Calculated properties

- BiSr₂Te₂U (C2/m, monoclinic): GGA-PBE maximum local moment m_max 2.70 Bohr magnetons, magnetization 0.16 T, abs(P(E_F)) 92 %, energy change from FM to the most stable non-FM ordering 1 meV per magnetic atom
- Hf5Co4Te2 (I4/mmm): r²SCAN+rVV10 (remark: the magnetic order is undecided) maximum local moment m_max 1.56 Bohr magnetons, magnetization 0.26 T, abs(P(E_F)) 36 %, energy change from FM to the most stable non-FM ordering 2 meV per magnetic atom
- Cs₂Fe₂MnSe₄ (Ibam, orthorhombic): r2SCAN meta-GGA (remark: the magnetic order is undecided) maximum local moment m_max 4.09 Bohr magnetons, magnetization 0.14 T, energy change from FM to the most stable non-FM ordering -185 meV per magnetic atom
- CuF₄Rb₂ (Cmce, orthorhombic): r2SCAN meta-GGA (remark: the magnetic order is undecided) maximum local moment m_max 0.76 Bohr magnetons, magnetization 0.10 T, energy change from FM to the most stable non-FM ordering 0.0 meV per magnetic atom
- Bi₂Mn₂Pd (P6₃mc, hexagonal): r2SCAN meta-GGA maximum local moment m_max 4.28 Bohr magnetons, magnetization 0.85 T, abs(P(E_F)) 30 %, energy change from FM to the most stable non-FM ordering 67 meV per magnetic atom
- Ba₃Mn₂O₈ (R-3m, rhombohedral): r²SCAN+U maximum local moment m_max 1.53 Bohr magnetons, magnetization 0.00 T, energy change from FM to the most stable non-FM ordering -2 meV per magnetic atom
- Mn₂O₁₂Y₅ (C2/m, monoclinic): GGA-PBE maximum local moment m_max 2.13 Bohr magnetons, magnetization 0.24 T, abs(P(E_F)) 100 %, energy change from FM to the most stable non-FM ordering 2 meV per magnetic atom
- CuMg₉O₁₀ (P-3m1, trigonal): GGA-PBE maximum local moment m_max 0.42 Bohr magnetons, magnetization 0.06 T, abs(P(E_F)) 92 %, energy change from FM to the most stable non-FM ordering 0.0 meV per magnetic atom